MeSO3H adsorbed on α-cristobalite SiO2(101) with 2.4 OSiMe3 and 2.4 OH per nm², undissociated, 0.61 molecules/nm² / rev-vdW-DF2//r²SCAN+rVV10 (remark: not checked against measurements; distant slab atoms move, so it may depend on the cell's size; one of several forms of this termination) / adsorption energy (negative if bound): -0.73 eV